DFT results

[rVV10] Ga1 In1 Mo2 O6 (Pm) (remark: doubtful: it includes the strain energy of another functional's geometry): formation energy = -1.63 eV/atom
[DFT-PBEsol] CaMgSe2 (P4/mmm): min. optical phonon freq. at Γ (imag. as negative) = 72.22 1/cm